Calculated properties

r²SCAN+rVV10 predicts that SiSeS (Cmmm, orthorhombic) (temperature: 600 K) has a median mean free path of heat-carrying phonons of 11 nm, a median vg (heat carriers) of 3.1 km/s and a median τ of heat-carrying phonons of 3.1 ps.

r²SCAN predicts that ferroelectric orthorhombic HfO2 (temperature: 600 K) has a median mean free path of heat-carrying phonons of 17 nm, a median vg (heat carriers) of 2.9 km/s and a median τ of heat-carrying phonons of 5.2 ps.

r²SCAN predicts that Ti2Ni2SnSb (I-42d, tetragonal) (temperature: 300 K) has a median mean free path of heat-carrying phonons of 66 nm, a median vg (heat carriers) of 2.9 km/s and a median τ of heat-carrying phonons of 23 ps.

r²SCAN gives α-KHoW2O8 (temperature: 600 K) a median mean free path of heat-carrying phonons of 4.6 nm, a median vg (heat carriers) of 2.3 km/s and a median τ of heat-carrying phonons of 2.4 ps.

r²SCAN+U predicts that BaMn(SO4)2 (R-3) (at 600 K) has a median mean free path of heat-carrying phonons of 5.7 nm, a median vg (heat carriers) of 2.4 km/s and a median τ of heat-carrying phonons of 2.1 ps.

r²SCAN predicts that Co3Ru (P-6m2, hexagonal) (temperature: 300 K) has a median mean free path of heat-carrying phonons of 9.7 nm, a median vg (heat carriers) of 2.2 km/s and a median τ of heat-carrying phonons of 4.2 ps.

r²SCAN+U gives MgFeTi4O10 (Amm2, orthorhombic) (temperature: 600 K) a median mean free path of heat-carrying phonons of 23 nm, a median vg (heat carriers) of 3.9 km/s and a median τ of heat-carrying phonons of 4.5 ps.

r²SCAN+U gives CuMn2(PO4)2 (P-1, triclinic) (temperature: 600 K) a median mean free path of heat-carrying phonons of 16 nm, a median vg (heat carriers) of 2.8 km/s and a median τ of heat-carrying phonons of 4.9 ps.

r²SCAN+U predicts that Y2Be2FeSi2O10 (P21/c) (at 300 K) has a median mean free path of heat-carrying phonons of 42 nm, a median vg (heat carriers) of 4.0 km/s and a median τ of heat-carrying phonons of 9.6 ps.

r²SCAN predicts that MgZrNi2Sb2 (I-42d, tetragonal) (temperature: 600 K) has a median mean free path of heat-carrying phonons of 22 nm, a median vg (heat carriers) of 2.9 km/s and a median τ of heat-carrying phonons of 6.4 ps.

r²SCAN gives Ba3TiSn2O9 (P-3m1) (at 600 K) a median mean free path of heat-carrying phonons of 21 nm, a median vg (heat carriers) of 3.3 km/s and a median τ of heat-carrying phonons of 6.4 ps.

r²SCAN predicts that wurtz-stannite Li2CdSiS4 (temperature: 300 K) has a median mean free path of heat-carrying phonons of 170 nm, a median vg (heat carriers) of 2.3 km/s and a median τ of heat-carrying phonons of 48 ps.

r²SCAN+U gives CoIn2GeO6 (R3) (at 600 K) a median mean free path of heat-carrying phonons of 31 nm, a median vg (heat carriers) of 3.1 km/s and a median τ of heat-carrying phonons of 7.9 ps.

r²SCAN gives GaTaO4 (C2/m) (at 300 K) a median mean free path of heat-carrying phonons of 67 nm, a median vg (heat carriers) of 2.9 km/s and a median τ of heat-carrying phonons of 17 ps.

r²SCAN predicts that CaMg5P4 (P-3m1, trigonal) (temperature: 600 K) has a median mean free path of heat-carrying phonons of 5.8 nm, a median vg (heat carriers) of 3.9 km/s and a median τ of heat-carrying phonons of 1.4 ps.

r²SCAN predicts that Hg2Sb2O7 (Fd-3m) (at 600 K) has a median mean free path of heat-carrying phonons of 22 nm, a median vg (heat carriers) of 2.5 km/s and a median τ of heat-carrying phonons of 11 ps.